DFT results

Crystal  Space group  Theory  Result
orthorhombic SnSiO₄  C222₁, no. 20  MACE-MPA-0+D3(BJ) (machine-learned potential)  VRH shear modulus G 13.52 GPa; VRH-averaged elastic modulus E 27.39 GPa
tetragonal copper silver bromide (CuAgBr₂)  P-4m2, no. 115  PBEsol  VRH shear modulus G 6.84 GPa; VRH-averaged elastic modulus E 19.51 GPa; Poisson's ratio (Voigt–Reuss–Hill average) 0.426; speed of sound (longitudinal, polycrystalline) 3.112 km/s; transverse acoustic velocity vT in polycrystalline form 1.116 km/s; ΘD (elastic) 129.0 K
Mg4ZnO5  I4/m  SevenNet-l3i5 (machine-learned potential)  VRH shear modulus G 90.83 GPa; VRH-averaged elastic modulus E 226.7 GPa; elastic stiffness constant C11 255.5 GPa; elastic stiffness constant C12 90.80 GPa; elastic stiffness constant C13 101.9 GPa; elastic stiffness constant C33 248.1 GPa
trigonal InGaNSb  P3m1, no. 156  PET-OMat-S (machine-learned potential)  VRH shear modulus G 18.08 GPa; VRH-averaged elastic modulus E 49.53 GPa; elastic stiffness constant C11 90.54 GPa; elastic stiffness constant C12 57.13 GPa; elastic stiffness constant C13 39.77 GPa; elastic stiffness constant C33 116.3 GPa
PtPdSi2  Pmn21  PET-OMat-S (machine-learned potential)  VRH shear modulus G 64.88 GPa; VRH-averaged elastic modulus E 171.1 GPa
monoclinic Pb₂SSe  C2/m, no. 12  LDA  VRH shear modulus G 32.78 GPa; VRH-averaged elastic modulus E 83.63 GPa; Poisson's ratio (Voigt–Reuss–Hill average) 0.276; speed of sound (longitudinal, polycrystalline) 3.564 km/s; transverse acoustic velocity vT in polycrystalline form 1.983 km/s; ΘD (elastic) 221.4 K
hexagonal Ca₃Ag₃AsP₂  P-62m, no. 189  AM05  VRH shear modulus G 45.99 GPa; VRH-averaged elastic modulus E 114.3 GPa; elastic stiffness constant C11 129.3 GPa; elastic stiffness constant C12 38.80 GPa; elastic stiffness constant C13 49.05 GPa; elastic stiffness constant C33 133.4 GPa
chalcopyrite magnesium silicon phosphide  -  PET-OMat-S (machine-learned potential)  VRH shear modulus G 33.20 GPa; VRH-averaged elastic modulus E 85.97 GPa; elastic stiffness constant C11 116.4 GPa; elastic stiffness constant C12 49.42 GPa; elastic stiffness constant C13 58.60 GPa; elastic stiffness constant C33 75.04 GPa
orthorhombic GaAl₅As₅P  Pmm2, no. 25  PET-OMat-S (machine-learned potential)  VRH shear modulus G 40.71 GPa; VRH-averaged elastic modulus E 101.8 GPa; maximum zone-centre vibrational frequency of the computational cell 412.8 cm^-1; enthalpy of mixing ΔH_mix from the Pmm2 end members GaAl₅As₆ and GaAl₅P₆ 1.486 meV/atom; Poisson's ratio (Voigt–Reuss–Hill average) 0.251; empirically estimated Vickers hardness 6.147 GPa
trigonal Pt₉Ga₂Sn intermetallic  P-3m1, no. 164  PET-OMat-S (machine-learned potential)  VRH shear modulus G 60.42 GPa; VRH-averaged elastic modulus E 164.7 GPa; maximum zone-centre vibrational frequency of the computational cell 185.0 cm^-1; enthalpy of mixing ΔH_mix from the Pm-3m end members Pt₃Ga and Pt₃Sn 2.064 meV/atom; Poisson's ratio (Voigt–Reuss–Hill average) 0.363; speed of sound (longitudinal, polycrystalline) 3.988 km/s
monoclinic magnesium nickel chromium oxide (MgNiCr₂O₈)  C2/m, no. 12  MACE-MPA-0 (machine-learned potential)  VRH shear modulus G 38.93 GPa; VRH-averaged elastic modulus E 96.98 GPa; maximum zone-centre vibrational frequency of the computational cell 947.1 cm^-1; enthalpy of mixing ΔH_mix from the Cmcm end members MgCrO₄ and NiCrO₄ 0.508 meV/atom; Poisson's ratio (Voigt–Reuss–Hill average) 0.246; speed of sound (longitudinal, polycrystalline) 5.764 km/s
tetragonal Lu₂VAsO₈  I-4m2, no. 119  PET-OMat-S (machine-learned potential)  VRH shear modulus G 57.70 GPa; VRH-averaged elastic modulus E 151.7 GPa; maximum zone-centre vibrational frequency of the computational cell 878.4 cm^-1; enthalpy of mixing ΔH_mix from the I41/amd end members LuAsO₄ and LuVO₄ -0.436 meV/atom; Poisson's ratio (Voigt–Reuss–Hill average) 0.315; speed of sound (longitudinal, polycrystalline) 5.753 km/s